First-principles data

| compound | space group | method | result |
|---|---|---|---|
| LaNi2GaSb | P4/nmm | r2SCAN | unscreened plasma frequency 3.87 eV; rms electron group velocity at EF 4.54 ×10⁵ m/s; bulk resistivity × electron mean free path 15.3 ×10⁻¹⁶ Ω m²; smallest intraband plasma frequency 2.97 eV; largest principal plasma frequency 4.25 eV; product of resistivity and electron mean free path along the most favourable axis 12.6 ×10⁻¹⁶ Ω m² |
| GaAg₁₂Mg₃ | P4/mmm | r2SCAN | average QTAIM atomic volume of Mg 6.2 Å3; average QTAIM atomic volume of Ag 20.2 Å3; average QTAIM atomic volume of Ga 15.8 Å3 |
| Ba₂SiTe₄ | P2₁/m | r2SCAN+rVV10 | K0 26 GPa |
| AuPd₈Sc₂ | C2/m | r2SCAN | unscreened intraband plasma energy 4.25 eV; smallest principal value of unscreened ħω_p 3.88 eV; lowest plasmon energy ħω_pl 8.62 eV; localized surface plasmon resonance quality factor −ε1/ε2 at 633 nm 0.11; solar absorptance at zero transmittance 40 %; luminous transmittance of a 10 nm thick film 22 % |
| USCl₉ | P2₁2₁2₁ | r2SCAN+rVV10 | formation energy from the elements -1.3 eV atom⁻¹ |
| Zn₃Ag₇ | C2/m | r2SCAN | unscreened plasma frequency 8.17 eV; rms electron group velocity at EF 12.6 ×10⁵ m/s; bulk resistivity × electron mean free path 9.59 ×10⁻¹⁶ Ω m²; smallest intraband plasma frequency 7.72 eV; largest principal plasma frequency 8.39 eV; product of resistivity and electron mean free path along the most favourable axis 9.13 ×10⁻¹⁶ Ω m² |
| BiNiSc2O6 | R3 | r2SCAN+U | 3d orbital population per Sc atom (occupied states) 1.2; VBM-referenced center of mass of the occupied Sc 3d partial DOS -3.54 eV; 2p orbital population per O atom (occupied states) 5.0; VBM-referenced center of mass of the occupied O 2p partial DOS -3.06 eV |
| Co₂Rb₂O₃ | Pnma | r2SCAN+U | effective density of states for holes at T = 300 K 3.2e+20 per cm³; energy separation to the next valence band of the same spin 0.00 eV; energy separation between the spin-up and spin-down valence-band maxima 0.05 eV |